Computed values

compound	space group	theory	result
Sr2(SeO4)F2	C2/c, monoclinic	DFT (r2SCAN)	rms displacement at 298 K (Sr, a) 0.110 Å; rms displacement at 298 K (Sr, b) 0.098 Å; rms displacement at 298 K (Sr, c) 0.095 Å; rms displacement at 298 K (Se, a) 0.098 Å; rms displacement at 298 K (Se, b) 0.086 Å; rms displacement at 298 K (Se, c) 0.089 Å
Na3BiO4	P2/c, monoclinic	DFT (r2SCAN)	rms displacement at 298 K (O, a) 0.087 Å; rms displacement at 298 K (O, b) 0.085 Å; rms displacement at 298 K (O, c) 0.086 Å
BaIrSbO6	P312	DFT (r2SCAN)	rms displacement at 298 K (O, c) 0.099 Å; rms displacement at 298 K (O, perpendicular to c) 0.094 Å
MgMo2O2(PO4)2	P-1, triclinic	r2SCAN+U	rms displacement at 298 K (Mg, a) 0.081 Å; rms displacement at 298 K (Mg, b) 0.062 Å; rms displacement at 298 K (Mg, c) 0.082 Å; rms displacement at 298 K (Mo, a) 0.066 Å; rms displacement at 298 K (Mo, b) 0.058 Å; rms displacement at 298 K (Mo, c) 0.056 Å
CaCuIn2	Cmcm	DFT (r2SCAN)	rms displacement at 298 K (Ca, a) 0.106 Å; rms displacement at 298 K (Ca, b) 0.103 Å; rms displacement at 298 K (Ca, c) 0.111 Å; rms displacement at 298 K (Cu, a) 0.097 Å; rms displacement at 298 K (Cu, b) 0.108 Å; rms displacement at 298 K (Cu, c) 0.107 Å
SrWF6	P-1, triclinic	r2SCAN+U	rms displacement at 298 K (Sr, a) 0.121 Å; rms displacement at 298 K (Sr, b) 0.106 Å; rms displacement at 298 K (Sr, c) 0.108 Å; rms displacement at 298 K (W, a) 0.110 Å; rms displacement at 298 K (W, b) 0.097 Å; rms displacement at 298 K (W, c) 0.093 Å
BeSiAsP	I212121, orthorhombic	DFT (r2SCAN)	rms displacement at 298 K (Be, a) 0.088 Å; rms displacement at 298 K (Be, b) 0.088 Å; rms displacement at 298 K (Be, c) 0.088 Å; rms displacement at 298 K (Si, a) 0.074 Å; rms displacement at 298 K (Si, b) 0.074 Å; rms displacement at 298 K (Si, c) 0.074 Å
Ca4AsPO	I4mm	DFT (r2SCAN)	rms displacement at 298 K (O, c) 0.152 Å; rms displacement at 298 K (O, perpendicular to c) 0.071 Å
AgIn(SeO4)2	C2/m, monoclinic	DFT (r2SCAN)	rms displacement at 298 K (Se, a) 0.103 Å; rms displacement at 298 K (Se, b) 0.084 Å; rms displacement at 298 K (Se, c) 0.106 Å; rms displacement at 298 K (O, a) 0.140 Å; rms displacement at 298 K (O, b) 0.134 Å; rms displacement at 298 K (O, c) 0.131 Å
Mg7FeSi4O16	P-1, triclinic	r2SCAN+U	rms displacement at 298 K (Mg, a) 0.071 Å; rms displacement at 298 K (Mg, b) 0.072 Å; rms displacement at 298 K (Mg, c) 0.074 Å; rms displacement at 298 K (Fe, a) 0.065 Å; rms displacement at 298 K (Fe, b) 0.068 Å; rms displacement at 298 K (Fe, c) 0.081 Å
ZnNiF4	Cmmm	r2SCAN+U	rms displacement at 298 K (Zn, a) 0.078 Å; rms displacement at 298 K (Zn, b) 0.093 Å; rms displacement at 298 K (Zn, c) 0.074 Å; rms displacement at 298 K (Ni, a) 0.079 Å; rms displacement at 298 K (Ni, b) 0.076 Å; rms displacement at 298 K (Ni, c) 0.070 Å
Cs2NaBi	P63/mmc, hexagonal	r2SCAN+rVV10	rms displacement at 298 K (Cs, c) 0.171 Å; rms displacement at 298 K (Cs, perpendicular to c) 0.185 Å; rms displacement at 298 K (Na, c) 0.213 Å; rms displacement at 298 K (Na, perpendicular to c) 0.179 Å; rms displacement at 298 K (Bi, c) 0.166 Å; rms displacement at 298 K (Bi, perpendicular to c) 0.142 Å